First-principles data

Compound	Symmetry	Method	Remark	Electronic density of states near the Fermi level (within about 0.4 eV) [states/eV per atom]
GePtSb2Te5	#156	r²SCAN	doubtful: the k-mesh, or the interpolation on it, may be too coarse	0.542